First-principles data

Q: What does RPBE on r2SCAN geometries give for W-site P in amorphous WSi2 (mean value over the sites sampled) (remark: not checked against measurements; a learned potential made the glass; some hops differ from the host atom's; only 2 sites gave a value; sites were chosen for an easy hop of the host's atom)?
A: The binding energy to a neighbouring W vacancy (positive if they attract) is 0.55 eV and the activation energy of the vacancy hop relative to W's own (barrier difference less binding) is -1.37 eV.

Task: estimate the RPBE on r2SCAN geometries result for W-site Hf in amorphous W50Si20N30 (mean value over the sites sampled) (remark: not checked against measurements; a learned potential made the glass; some hops differ from the host atom's; only 2 sites gave a value; sites were chosen for an easy hop of the host's atom).
Answer: binding energy to a neighbouring W vacancy (positive if they attract) 0.21 eV and activation energy of the vacancy hop relative to W's own (barrier difference less binding) -0.73 eV

Q: What does r2SCAN meta-GGA give for W-site In in amorphous Ru46W28N26 (mean value over the sites sampled) (remark: not checked against measurements; a learned potential made the glass; only 1 site gave a value; sites were chosen for an easy hop of the host's atom)?
A: The binding energy to a neighbouring W vacancy (positive if they attract) is -0.56 eV and the activation energy of the vacancy hop relative to W's own (barrier difference less binding) is 0.41 eV.

Q: What does r2SCAN meta-GGA give for W-site Zr in amorphous Ni55W45 (mean value over the sites sampled) (remark: not checked against measurements; a learned potential made the glass; only 1 site gave a value; sites were chosen for an easy hop of the host's atom)?
A: The binding energy to a neighbouring W vacancy (positive if they attract) is 0.45 eV.